| Crystal | Space group | System | Method | Result |
|---|---|---|---|---|
| GaZn2O2N | Cmc2_1, No. 36 | interstitial Ni atom | r2SCAN, against HSE06's band edges | donor depth below Ec 0.51 eV; deepest defect level measured from the nearest band edge 1.05 eV |
| NdRh3Si2 | Imma | - | r²SCAN | density 8.73 g/cc; ΔE vs. competing phases -46 meV atom⁻¹; density of states at the Fermi level 0.16 per eV per atom |
| orthorhombic magnesium germanium nitride (010) surface | Pna2_1, No. 33 | - | DD-RSH-CAM, as a correction to r2SCAN | E_vac − E_CBM (DD-RSH-CAM) 2.02 eV; DD-RSH-CAM ionization energy (IE) of the lowest-energy facet 6.91 eV |
| ZnMnF6 | R-3 | - | r2SCANh | r2SCANh band gap 4.24 eV; ΔEg (smallest vertical gap minus band gap, r²SCANh) 0.00 eV |